Simulation summary

compound  functional  ΔE$_{ZPE}$ upon adsorption [eV]  adsorbate net charge from Bader charge analysis [e]  Δφ on adsorption at 1.23 nm² per adsorbate [eV]  harmonic ν$_{max}$ of the adsorbate [cm-1]
cyclo[CHCHCHCHCHCHCHCH] adsorbed on the mixed Al/Cu termination of η2-CuAl(001), axes labelled b < c < a  rev-vdW-DF2  0.05  -1.37  -0.05  3048